monoclinic Ga2Zn4Sr3 (space group C2/m) | r²SCAN | plasma frequency: 3.77 eV | rms Fermi velocity: 4.89 ×10⁵ m/s | resistivity times mean free path: 18.3 ×10⁻¹⁶ Ω m² | lowest plasma frequency: 3.07 eV | highest plasma frequency: 4.40 eV | resistivity times mean free path along best axis: 13.8 ×10⁻¹⁶ Ω m²
tetragonal Pt2Pd4La2Ge (space group I4/mmm) | r²SCAN | plasma frequency: 2.27 eV | rms Fermi velocity: 3.36 ×10⁵ m/s | resistivity times mean free path: 38.4 ×10⁻¹⁶ Ω m² | lowest plasma frequency: 2.02 eV | highest plasma frequency: 2.71 eV | resistivity times mean free path along best axis: 27.8 ×10⁻¹⁶ Ω m²